DFT results

vdW-DF-C09 gives AuCdPd2Zn [Cmcm, No. 63] a density of electronic states g(E) within roughly 0.2 eV on either side of the Fermi level of 0.276 states/eV per atom.